one-shot HSE06 on r2SCAN+rVV10 orbitals and geometries gives a free-standing (101) film of 8 cation layers cut from polar orthorhombic (Pca21) Hf0.5Zr0.5O2 (polar axis c, Hf and Zr in alternate planes, with 3 × (O replaced by 2 F) on each face per 37 Å² cell) (remark: not checked against measurements; includes the effect of the field from its faces' net charge) a slab excess energy over the bulk crystal and isolated HF and H₂O at 0 K, divided by the combined area of both faces of -0.817 J/m^2, a formation energy relative to bulk monoclinic P21/c and gas-phase HF and H₂O at 0 K of -168.5 meV per cation and a ΔE_rxn per O exchanged for 2 F (clean-slab reference, HF consumed, H₂O formed, negative if favored) of -2.006 eV.

PBEsol on r2SCAN+rVV10 geometries predicts that a free-standing ZrO₂ slab (parent phase: polar orthorhombic Pca21, orientation: (101), cation layers: 5) (polar axis [001], no adsorbates, faces labeled by the initial (as-cut) polarization direction) (remark: not checked against measurements; the film left that phase as it relaxed, and what it became depends on the search) has a slab energy in excess of the bulk crystal divided by the total area of both surfaces of 1.614 J/m^2, an energy with respect to the bulk monoclinic (P21/c) phase of 799.5 meV per cation and a vacuum level offset ΔE_vac (positive polar face minus negative polar face) of 0.00 eV.

r2SCAN on r2SCAN+rVV10 geometries gives a free-standing (011) film of 8 cation layers cut from polar orthorhombic (Pca21) HfO2 (polar axis c, 1×2 cell, with 3 × (OH⁻ added on the positive face and H⁺ added on the negative face) per 74 Å² cell) (remark: not checked against measurements; includes the effect of the field from its faces' net charge; it may have no barrier to the lower form; only metastable) a slab energy in excess of the bulk crystal and free H₂O at 0 K, divided by the total area of both surfaces of 1.152 J/m^2 and a formation energy relative to monoclinic P21/c bulk and gas-phase H₂O at 0 K of 395.5 meV per cation.